Calculated properties

Q: What does r2SCAN give for an O atom (bonded to 2 In, 1 Ga and 1 Zn; 2.95 Å from the defect) at an O vacancy (charge 0; the missing O was bonded to 2 In and 2 Ga; nearest metals In at 1.6 Å, Ga at 2.0 Å, Ga at 2.4 Å, In at 2.6 Å and Zn at 2.9 Å) in amorphous InGaZnO4 (remark: not checked against measurements; a learned potential made the glass; with the core hole its sign may differ)?
A: The initial-state contribution to the O 1s binding energy shift from the average over O atoms in the defect-free film is 0.02 eV and the initial-state O 1s core-level binding energy shift relative to the same atom in the defect-free structure is 0.21 eV.

Task: estimate the r2SCAN result for an O atom (bonded to 2 In, 1 Ga and 1 Zn; 2.82 Å from the defect) at an O vacancy holding one H (charge +1; as H on metal; the missing O was bonded to 1 In, 1 Ga and 2 Zn; nearest metals Zn at 2.0 Å, Zn at 2.0 Å, In at 2.5 Å, Ga at 2.9 Å and Ga at 3.2 Å) in amorphous In-Ga-Zn oxide (In:Ga:Zn = 3:1:2) (remark: not checked against measurements; a learned potential made the glass; without the cell's charged background, about 0.2 eV higher per unit of positive charge; with the core hole its sign may differ).
Answer: initial-state contribution to the O 1s binding energy shift from the average over O atoms in the defect-free film 0.18 eV and initial-state O 1s core-level binding energy shift relative to the same atom in the defect-free structure -0.03 eV

Task: estimate the r2SCAN result for an O atom (bonded to 4 In; 2.69 Å from the defect) at an O vacancy holding one H (charge -1; as H on metal; the missing O was bonded to 1 In, 1 Ga and 1 Zn; nearest metals Zn at 1.9 Å, In at 2.2 Å, Ga at 2.4 Å, Ga at 3.0 Å and Ga at 3.4 Å) in amorphous indium gallium zinc oxide with an atomic ratio of In:Ga:Zn = 2:1:1 (remark: not checked against measurements; a learned potential made the glass; metals trap two of the electrons, and in HSE06 such forms are almost never as stable as charge +1; includes a lasting rearrangement of the glass; without the cell's charged background, about 0.2 eV higher per unit of positive charge; with the core hole its sign may differ).
Answer: initial-state contribution to the O 1s binding energy shift from the average over O atoms in the defect-free film -0.36 eV and initial-state O 1s core-level binding energy shift relative to the same atom in the defect-free structure 0.04 eV

Task: estimate the r2SCAN result for an O atom (bonded to 2 In and 1 Ga; 2.80 Å from the defect) at interstitial H (charge -1; as H on metal; nearest metals In at 1.8 Å, In at 1.9 Å, Ga at 3.1 Å, In at 3.2 Å and In at 3.4 Å) in a-InGaO (In:Ga = 3:1) (remark: not checked against measurements; a learned potential made the glass; usually not the lowest form at this charge; includes a lasting rearrangement of the glass; without the cell's charged background, about 0.2 eV higher per unit of positive charge; with the core hole its sign may differ).
Answer: initial-state contribution to the O 1s binding energy shift from the average over O atoms in the defect-free film -0.38 eV and initial-state O 1s core-level binding energy shift relative to the same atom in the defect-free structure -0.02 eV